First-principles data

DFT-r2SCAN run on Sr2Cu7 [R-3m] finished: shortest Cu–Cu bond length = 2.48 angstrom, first-neighbor distance r(Sr–Cu) = 3.07 angstrom
DFT-r2SCAN run on Fe5Ga3Si2 [Cmcm] finished: first-neighbor distance r(Fe–Si) = 2.41 angstrom, first-neighbor distance r(Fe–Ga) = 2.42 angstrom